Calculated properties

[DFT-r2SCAN] diffusion of the interstitial H along the coincidence interface of Al-terminated θ-CuAl2(001) with N-terminated WC-type TaN(0001), 3:15 supercell match, relative rotation 15°, with the strain (0.1% and -3.7%) applied to TaN (remark: this method missed its lab check; an idealized interface): segregation energy referenced to the identical defect in bulk CuAl2 (negative values favor segregation) = -0.54 eV